First-principles data

Task: estimate the PBE result for rhombohedral SnBiSbTe4 in R3m, rhombohedral (remark: doubtful: the gap is so narrow that the bands may be inverted).
Answer: orientationally averaged effective hole mass (harmonic average) 0.064 mₑ

Q: What does LDA give for trigonal InAl2Sb3(11-20) surface in P3m1, trigonal (4.4 Å thick film)?
A: The mean nearest-neighbor separation is 2.623 Å, the film thickness t from the outermost nuclear positions is 3.023 Å and the shortest interatomic distance d_min is 2.591 Å.

Q: What does PBE0 give for Sc2AlN3 in P-3m1?
A: The computed widest DOS gap near the Fermi level E_F is 2.143 eV and the computed HOMO-LUMO gap is 2.143 eV.

Task: estimate the PBEsol result for the In_Zr defect in tetragonal ordered Hf0.75Zr0.25O2 in P-42m, tetragonal (sublattice concentration 1/4).
Answer: energy of substitution 7.9 eV

Task: estimate the LDA result for the (110) facet of osbornite (TiN) (10.3 Å thick film).
Answer: E_surf 3.3 J/m2

Task: estimate the PBEsol result for orthorhombic Mo2Re(100) surface in Fmmm, orthorhombic (7.8 Å thick film).
Answer: work function φ 4.2 eV

Task: estimate the PET-OMat-S (machine-learned potential) result for the neutral Sb_Te defect (site 1 of 4) in monoclinic BiSb3Se2Te4 in Cm, monoclinic (30 atoms per supercell, pure elements as reference) (remark: doubtful: it includes the strain energy of another functional's geometry).
Answer: E_f 0.7 eV

Task: estimate the LDA result for the (100) surface of PtCu3 in P2/m (8.4 Å film).
Answer: E_surf 2.3 J/m2

Q: What does SevenNet-l3i5 (machine-learned potential) give for monoclinic In4AlGaAs6 in Cm, monoclinic?
A: The modulus of rigidity (Hill average) is 24.74 GPa, the Young's modulus (Voigt–Reuss–Hill average) is 64.43 GPa, the maximum zone-centre phonon frequency ω_max of the modelled cell is 321.9 cm^-1 and the mixing energy relative to In2GaAs3 and In2AlAs3 in the Imm2 structure is -0.575 meV atom⁻¹.

Task: estimate the LDA result for orthorhombic ZrTi2O in Cmmm, orthorhombic.
Answer: DOS within ~0.4 eV of E_F 0.783 states/eV per atom

Task: estimate the MACE-MPA-0 (machine-learned potential) result for the neutral Zn_Te defect in tetragonal ordered Cd0.5Zn0.5Te in P-4m2, tetragonal (32 atoms per supercell, pure elements as reference).
Answer: E_f 2.5 eV

Task: estimate the LDA result for orthorhombic Ag2SO4(010) surface in Fddd, orthorhombic (14.2 Å thick film) (remark: doubtful: it includes the strain energy of another functional's geometry).
Answer: E_surf 0.6 J/m2

Task: estimate the PBE result for orthorhombic SrPtIn2(001) surface in Cmcm, orthorhombic (16.0 Å thick film).
Answer: work function φ 3.8 eV

Q: What does PBE give for N substituting for O in YAlO3 in R-3c (8.33% N)?
A: The net spin magnetization integrated over the cell is 1 μB and the largest on-site spin moment is 0.523 μB.

Q: What does PBEsol give for tetragonal NbSb5O6 in I4/mmm, tetragonal?
A: The average volume per atom is 16 Å³/atom.

Q: What does PBE+D3(BJ) give for the neutral Te_i defect in trigonal ZrTe2 in P-3m1, trigonal (27-site supercell)?
A: The DOS within ~0.4 eV of E_F is 0.464 states/eV per atom.

Q: What does HSE06@PBE give for zinc-blende Si0.5Ge0.5(110) surface in F-43m, cubic (H-capped slab of thickness 21.5 Å)?
A: The computed minimum direct band gap is 1.439 eV.

Task: estimate the PBEsol result for LuAlO3 in Imma.
Answer: static dielectric constant ε_0 33
When LuAlO3 (hexagonal) is measured, the static permittivity is 10 (film, accumulation capacitance).

Q: What does r2SCAN give for monoclinic YGaAlN3 in Cm, monoclinic?
A: The electron band mass is 0.63 mₑ.

Q: What does PBEsol give for trigonal HfWVC3(11-20) surface in P3m1, trigonal (7.8 Å thick film)?
A: The work function φ is 4.0 eV.

Task: estimate the PBE result for hexagonal TaSi(0001) surface in P6_3/mmc, hexagonal (9.8 Å thick film) (remark: doubtful: it includes the strain energy of another functional's geometry).
Answer: E_surf 1.2 J/m2

Q: What does AM05 give for trigonal NbMoC2 in P-3m1, trigonal (remark: doubtful: it includes the strain energy of another functional's geometry)?
A: The formation enthalpy is -0.1 eV/atom.

Task: estimate the PBEsol result for orthorhombic ordered Mg0.2Zn0.8S in Imm2, orthorhombic.
Answer: orientationally averaged effective hole mass (harmonic average) 0.409 mₑ, modulus of rigidity (Hill average) 29.84 GPa, Young's modulus (Voigt–Reuss–Hill average) 78.89 GPa, maximum zone-centre phonon frequency ω_max of the modelled cell 367.0 cm^-1, Poisson's ratio (Voigt–Reuss–Hill average) 0.322 and longitudinal sound speed in the polycrystalline material 5.518 km s⁻¹

Task: estimate the revPBE+D3(BJ) result for rhombohedral ordered GaTe0.5Se0.5 in R3m, rhombohedral.
Answer: average volume per atom 26 Å³/atom